Computed values

RPBE//r²SCAN+rVV10 run on otherwise passivated Si(001)-(2×1):Cl surface, reaction C2H2(g) → C2H2* (addition to dangling bonds; one C atom bonds to each site) at the two atoms of one dimer (bare Si and bare Si), 2.36 nm² supercell (remark: not checked against measurements) finished: adsorption energy E_ads of the reactant (negative = exothermic) = -0.17 eV, product energy relative to the isolated reactants = -2.56 eV
HSE06-D3(BJ)//r²SCAN+rVV10 with a ωB97M-V cluster correction run on amorphous SiO2 with a surface OH density of 4.1 nm⁻², reaction O-H* + SiI4 → O-SiI3* + HI (first ligand exchange), 1.45 nm² supercell (remark: not checked against measurements; one patch of a glass that a learned potential made) finished: adsorption energy E_ads of the reactant (negative = exothermic) = -1.11 eV, reaction energy from separated reactants to separated products = -0.75 eV, E(adsorbed products before desorption) − E(separated reactants) = -1.02 eV, energy cost of releasing the product molecule from the surface into the gas phase = 0.27 eV
HSE06-D3(BJ)//r²SCAN+rVV10 run on amorphous Si3N4 surface with 4.3 F/nm² and 4.3 NH/nm², etch step ClF3(g) → ClF2 (on a further N) + F (on the site's own Si), with none of the surface's bonds parted (the first reaction of ClF3 near the Si-N back bond of (*N)SiF3; once the site has reacted with 2 HF), initial-state d(Si–F) = 1.57, 1.58, 1.58 Å, d(Si–N) = 1.67 Å, 1.16 nm² surface cell (remark: not checked against measurements; one patch of a glass that a learned potential made; one site of one small amorphous model; the surface is metastable, as it has a lower form) finished: adsorption energy E_ads before reaction (negative = exothermic) = -0.83 eV
HSE06-D3(BJ)//r²SCAN+rVV10 run on clean Ge(001)-2×1, reaction SnCl2(g) → SnCl2* (addition to dangling bonds; the Sn atom bridges the two sites) at the two atoms of one dimer (bare Ge and bare Ge), 2.56 nm² cell (remark: not checked against measurements; one of the step's bonds has already formed) finished: E_ads before reaction (negative = bound) = -1.09 eV